Computed values

compound, case, functional, remark, result
chlorine-passivated germanium (110) surface, "reaction AsH3(g) + Cl* → AsH2* + HCl(g) (exchange with a surface group; the two bonds swap partners) at a surface Ge atom, surface supercell of 1.36 nm²", r2SCAN+rVV10, includes the strain of a crowded layer, "ΔE_ZPE of the intrinsic activation barrier (adsorbed state → TS) -0.04 eV; zero-point vibrational contribution to the energy of the activated complex, relative to the separated reactants -0.01 eV; ΔZPE_ads before reaction 0.02 eV; zero-point vibrational contribution to the energy of reaction, from isolated reactants to isolated products 0.00 eV"
α-SiO2 (quartz) (10-10) with 7.6 vicinal Si–OH per nm², "etch step (*O)3Si(OH) + H2O(g) + H2O(g) → (*O)2Si(OH)2 + *OH + H2O(g) (H2O breaking the Si-O back bond, with a second H2O as the proton's relay), in-plane cell area of 1.31 nm²", r2SCAN+rVV10, -, "vibrational zero-point correction to ΔE‡ with respect to the pre-reaction adsorption complex -0.03 eV; zero-point energy difference, transition state minus isolated reactants 0.20 eV; ΔE_ZPE (coadsorption of both molecules, before reaction) 0.23 eV; vibrational zero-point energy of the separated products relative to that of the separated reactants 0.10 eV"